Simulation summary

formula	symmetry	system	method	remark	result	observed
tetragonal RuFe2Ni(110) slab	P4/mmm	4.2 Å thin film	DFT-r2SCAN	doubtful: it includes the strain energy of another functional's geometry	surface energy 2.2 J/m²	-
tetragonal Nb5SbO6	I4/mmm	-	MACE-MPA-0 (machine-learned potential)	-	B0 175 GPa	-
monoclinic HfO2	-	-	HSE06@PBE	-	theoretical bandgap energy 5.9 eV	band gap 5.7 eV (monoclinic)
w-BN	P63mc	-	DFT-PBE	-	unit-cell parameter a 2.554 Å; cell parameter along the c axis 4.224 Å; theoretical density 3.453 g/cm3; average distance from each atom to its closest neighbor 1.567 Å; separation of the closest pair of atoms 1.567 Å	a = 2.55, c = 4.219 Å (wurtzite, before annealing), density 3.47 g/cm³ (wurtzite, calculated from X-ray data)
SnGeO4	Cmmm	(010) surface, 10.0 Å film	PBE+D3	-	surface energy 1.3 J/m²	-
tetragonal ordered Hf0.5Ti0.5N(110) slab	P4/mmm	6.6 Å thin film	DFT-r2SCAN	-	surface energy 1.6 J/m²	-
tetragonal WSi2	I4/mmm	neutral tungsten vacancy defect (Vac_{W}), 27 atoms/cell	DFT-PBEsol	-	density of states within about 0.4 eV of the Fermi energy 0.171 states/eV per atom	-
orthorhombic PtSi	Pnma	Au substituting for Pt, 1 in 16	DFT-PBE	-	unit-cell parameter a 5.673 Å; b 3.652 Å; cell parameter along the c axis 5.983 Å; doped-site bond distance d_avg, averaged over the 10 nearest neighbours 2.738 Å; volume change per atom 0.824 %	-
beta-GaS	P63/mmc	2D sheet, 4L	DFT-r2SCAN	-	IP 6.0 eV	GaS (P63/mmc): ionisation energy 6.5 eV
tetragonal HfZrGeSiO8	I-4	-	MACE-MPA-0 (machine-learned potential)	-	cell volume per atom 10 Å3/atom	-
monoclinic CaMgZn4As4	P2/m	sodium-for-calcium substitution (Na_{Ca}), 1/4 substitution	DFT-PBEsol	-	unit-cell parameter a 6.830 Å; b 4.072 Å; cell parameter along the c axis 7.013 Å; doped-site bond distance d_avg, averaged over the 6 nearest neighbours 2.952 Å; volume change per atom -0.266 %	-
rutile-type RuO2	-	-	rev-vdW-DF2	-	density of states within about 0.2 eV of the Fermi energy 0.554 states/eV per atom	-
rhombohedral TiNiSi4(11-20) slab	R-3m	5.5 Å thin film	DFT-PBEsol	-	surface energy 1.7 J/m²	-
monoclinic GaAlO3	Cm	neutral gallium vacancy defect (Vac_{Ga}) (6-fold site), 30 atoms/cell	WC	-	net spin magnetic moment per cell 3 μ_B; largest local spin magnetic moment μ_spin 0.481 μ_B	-
Zn2SeTe	P2	-	HSE06@PBE	-	theoretical max. energy gap near EF 1.276 eV; theoretical gap between the highest occupied and lowest unoccupied levels 1.276 eV	ZnSe0.5Te0.5 (alloy, F-43m): band gap 2.12 eV
B4 ZnO(10-10) slab	-	8.5 Å thin film	PBE+D3	doubtful: it includes the strain energy of another functional's geometry	surface energy 1.1 J/m²	-